With WC, we obtain for the Fe-Co-Ga compound Fe5CoGa2 (Pbam, no. 55) an average DOS within approximately ±0.4 eV of the Fermi level of 0.696 states/eV per atom, a spin polarization near the Fermi level of -62.78 % and a highest spin moment of any atom of 2.446 μ_B.